Simulation summary

## PtSi2 [No. 58]
r2SCAN results
K_0: 161 GPa

## ScMg2Sn [No. 123]
r2SCAN results
K_0: 61 GPa

## W2C [No. 162]
r2SCAN results
K_0: 354 GPa

## ZnIn2SnP4 [I-42m]
r2SCAN+rVV10 results
K_0: 73 GPa

## Sc2CoGa8 [No. 123]
r2SCAN results
K_0: 96 GPa

## Zr4NbC5 [No. 12]
r2SCAN results
K_0: 246 GPa

## Ta3NbW [No. 107]
r2SCAN results
K_0: 214 GPa

## BaAuSn [No. 44]
r2SCAN results
K_0: 47 GPa

## Mg3MnNi2 [No. 227]
r2SCAN results
K_0: 76 GPa

## Nb3TeI7 [No. 156]
r2SCAN+rVV10 results
K_0: 28 GPa

## MgZn2-type TmRu2
r2SCAN results
K_0: 188 GPa

## ZrTi2PdO [Cmcm]
r2SCAN results
K_0: 168 GPa

## Mg3In2S6 [C2/m]
PBEsol results
K_0: 59 GPa

## Co2GaGe2 [No. 164]
r2SCAN results
K_0: 154 GPa

## ErFeSi [No. 129]
r2SCAN results
K_0: 101 GPa

## Mg2Co5B4 [No. 69]
r2SCAN results
K_0: 183 GPa

## Ag2In2SiSe6 [No. 9]
r2SCAN+rVV10 results
K_0: 37 GPa

## Li6MgAl2 [No. 166]
r2SCAN results
K_0: 30 GPa

## Rb2BaO2 [No. 14]
r2SCAN results
K_0: 25 GPa

## Sc4Pt3Ga [No. 166]
r2SCAN results
K_0: 130 GPa

## NiAs-type TiS
LDA results
K_0: 166 GPa

## Ni5Ge3 [C2/c]
r2SCAN results
K_0: 177 GPa

## W5Si3N [No. 193]
r2SCAN results
K_0: 283 GPa

## Mg3ZnTe4 [No. 121]
r2SCAN results
K_0: 40 GPa

## Tm3Ni2Hg2 [No. 65]
r2SCAN+rVV10 results
K_0: 92 GPa

## CaV3O5 [No. 63]
r2SCAN+rVV10 results
K_0: 182 GPa

## Hf4N3 [No. 12]
r2SCAN results
K_0: 232 GPa

## LaPd3Se4 [No. 223]
r2SCAN results
K_0: 92 GPa

## Ra3Ga [No. 176]
r2SCAN results
K_0: 12 GPa

## In3Al5O12 [Ia-3d]
r2SCAN results
K_0: 184 GPa

## ZnMoN2 [No. 186]
r2SCAN results
K_0: 256 GPa

## Mg2OSe [Pmmn]
r2SCAN results
K_0: 90 GPa